Computed values

r²SCAN predicts that Ca2Rh5B2Sb (#127) has a real part ε1 of the complex permittivity for 633 nm light of 6.8 and an imaginary relative permittivity (2nk) at 633 nm of 19.

r²SCAN gives NiInNbSe3 (P21/m) a real part ε1 of the complex permittivity for 633 nm light of 15 and an imaginary relative permittivity (2nk) at 633 nm of 11.